A sheet of CdZnBr4 was studied in PBEsol+D3(BJ), where its direction-averaged hole mass mh (harmonic mean) equals 0.811 mₑ and its in-plane ⟨Y2D⟩ equals 33.11 N/m. Within LDA, monoclinic HfO8Si3 (space group P2) (biaxial ε∥ = +1.5%, (001) plane) (remark: doubtful) is found to have a direction-averaged hole mass mh (harmonic mean) of 2.277 mₑ. monoclinic ordered Hf0.5Zr0.5O2 (space group Pc) was studied in SCAN, where its direction-averaged hole mass mh (harmonic mean) equals 1.971 mₑ. Within MS2, tetragonal ordered W0.75Mo0.25O3 (space group I4mm) (-0.8% strain applied along the [001] axis) (remark: doubtful) is found to have a direction-averaged hole mass mh (harmonic mean) of 1.652 mₑ. β-O2Sb was studied in PBEsol+D3(BJ) (remark: doubtful), where its direction-averaged hole mass mh (harmonic mean) equals 1.052 mₑ. Within LDA, orthorhombic Ge2N2O (space group Cmc2_1) (biaxial ε∥ = -1.2%, (100) plane) is found to have a direction-averaged hole mass mh (harmonic mean) of 1.835 mₑ. Within LDA, InGa2AlS6 (space group R3) is found to have a direction-averaged hole mass mh (harmonic mean) of 0.602 mₑ. Within PBE, tetragonal AsO8PSc2 (space group I-4m2) (+3% axial strain along [100] at fixed cross-section) is found to have a direction-averaged hole mass mh (harmonic mean) of 3.227 mₑ, a strain-induced change in total energy of 6.139 meV per atom and a longitudinal stress in uniaxial tension (+) or compression (−) of 5.588 GPa. Within r²SCAN+rVV10+SOC, rhombohedral F2I2KY (space group R3m) (remark: doubtful: the gap is so narrow that the bands may be inverted) is found to have a direction-averaged hole mass mh (harmonic mean) of 0.701 mₑ. Within LDA, Mo4SSe5Te2 (space group Pm) (-2.25% uniaxial strain along [010], other dimensions held) is found to have a direction-averaged hole mass mh (harmonic mean) of 1.149 mₑ. Within RPBE, B3ScAl2N6 (space group P31m) (remark: doubtful) is found to have a direction-averaged hole mass mh (harmonic mean) of 2.319 mₑ. As measured, unstrained CSi (alpha, wurtzite, P63mc) has a hole mass of 1 m_e (300 K). 27R-CSi (space group R3m) (-2.4% axial strain along [1-100] at fixed cross-section) was studied in PBEsol, where its direction-averaged hole mass mh (harmonic mean) equals 0.679 mₑ, its strain-induced change in total energy equals 9.578 meV per atom and its longitudinal stress in uniaxial tension (+) or compression (−) equals -12.45 GPa. monoclinic ordered W0.5Mo0.5Se1.75Te0.25 (space group Pm) was studied in SCAN, where its direction-averaged hole mass mh (harmonic mean) equals 0.997 mₑ. Within rVV10, tetragonal O2SnZn (space group P4mm) (remark: doubtful) is found to have a direction-averaged hole mass mh (harmonic mean) of 1.297 mₑ. Within PBEsol, tetragonal ordered Al0.75In0.25N (space group I4/mmm) (+1.2% strain applied along the [001] axis) (remark: doubtful) is found to have a direction-averaged hole mass mh (harmonic mean) of 0.449 mₑ. Within r2SCAN, low quartz (O2Si) (remark: doubtful) is found to have a direction-averaged hole mass mh (harmonic mean) of 3.259 mₑ. cubic InO6Sr2V (space group Fm-3m) (shear strain of +2.25% between the [110] and [001] directions) was studied in r2SCAN, where its direction-averaged hole mass mh (harmonic mean) equals 1.278 mₑ, its strain-induced change in total energy equals 1.505 meV per atom and its stress in shear equals 1.695 GPa. zhangpeishanite (BaClF) (at 2 GPa) was studied in PBEsol+D3, where its direction-averaged hole mass mh (harmonic mean) equals 1.329 mₑ. Within PBEsol, rhombohedral FeMg3S8 (space group R-3) (remark: doubtful: the gap is so narrow that the bands may be inverted) is found to have a direction-averaged hole mass mh (harmonic mean) of 1.471 mₑ. Within PBEsol, monoclinic C3Si2Sn (space group Cm) is found to have a direction-averaged hole mass mh (harmonic mean) of 0.440 mₑ. lanarkite (O5Pb2S) (-3% axial strain along [010] at fixed cross-section) was studied in PBE (remark: doubtful), where its direction-averaged hole mass mh (harmonic mean) equals 2.234 mₑ. orthorhombic ordered Li4Si0.5Ge0.5O4 (space group Amm2) was studied in PBE, where its direction-averaged hole mass mh (harmonic mean) equals 2.774 mₑ. trigonal ordered Cd0.25Mg0.75O (space group P3m1) was studied in PBEsol, where its direction-averaged hole mass mh (harmonic mean) equals 1.135 mₑ. cubic Cl6SnTl2 (space group Fm-3m) (at 1 GPa) was studied in LDA (VWN) (remark: doubtful), where its direction-averaged hole mass mh (harmonic mean) equals 1.328 mₑ.